First-principles data

LiCa$_{4}$GaAs$_{2}$Te$_{3}$ (P2/m) by r2SCAN+rVV10 → bulk modulus 45 GPa
Pt2CuIn (P4/mmm), (111) surface by DFT (r2SCAN) → work function 4.9 eV
CsGdCo$_{4}$Si$_{4}$ (P4/mmm) by DFT (r2SCAN) → largest atomic moment 7.11 μB, magnetisation 0.00 T, size of the spin polarisation at Fermi level 0.00 %, lead of parallel spins over the best other order -4.9 meV per magnetic atom
SmNiAsO (P4/nmm), (110) facet by DFT (r2SCAN) (remark: on (110), nearest to Ni) → barrier to splitting gaseous H2 in r2SCAN 0.41 eV, barrier to splitting adsorbed H2 in r2SCAN 0.57 eV, transition-state energy for splitting H2 in r2SCAN 0.41 eV, energy of H2's fragments side by side in r2SCAN -0.40 eV
Ni2N (P4/mmm), (110) surface, slab: large by RPBE → adsorption energy of H2O by RPBE -0.18 eV, adsorption energy of NH3 by RPBE -0.53 eV, adsorption energy of H2O less that of NH3 by RPBE 0.35 eV
W$_{6}$Re$_{2}$AuC$_{7}$ (P-6m2) by DFT (r2SCAN) → magnetic moment 0.0 μB per atom
Rh$_{5}$Bi$_{8}$ (P-1) by DFT (r2SCAN) → volume 24 Å³ per atom
Tl2LaP2S7 (C2/m), (20-1) surface by HSE06, with the vacuum from r2SCAN+rVV10 → ionisation energy by HSE06 at the most stable face 6.03 eV